Formula, Symmetry, Method, Result
MoSe3SnTe, P3m1, vdW-DF-cx, theoretical electronic band gap 0.00 eV
NZr3, R-3c, DFT (PBE), density of states at the Fermi energy 0.826 states/eV per atom